DFT results

We ran PET-OMAD-S (machine-learned potential) on B2 N1 P1 (space group P3m1) ((10-10) biaxial strain, ε = +1%) and found that its lowest optical-branch frequency at the BZ center (negative for an imaginary mode) is 265.9 cm-1.

When Al1 Nb2 (space group I4/mmm) is calculated with HSE06, the V/N is 17 A^3/atom.